{"compound": "monoclinic HfO2", "space_group": "P21/c", "system": "C_i center, in its lowest form at each charge", "method": "r2SCAN", "remark": "not checked against measurements", "Ω_rel for q = +1 with E_F at the valence-band maximum [Å³]": 3.5, "relaxation volume for q = +1, E_F at the CBM [Å³]": 4.4}
{"compound": "3C-CSi", "space_group": "F-43m", "system": "Si_i center, in its lowest form at each charge", "method": "r2SCAN", "remark": "not checked against measurements", "Ω_rel for q = +4 with E_F at the valence-band maximum [Å³]": 10.1, "relaxation volume for q = +4, E_F at the CBM [Å³]": 8.3, "slope of defect formation energy vs. (001) biaxial tensile strain, charge state +4, Fermi level at VBM [meV/%]": -194, "formation energy change per unit tensile strain under [110] uniaxial stress, q = +4, E_F at the valence band maximum [meV/%]": -103}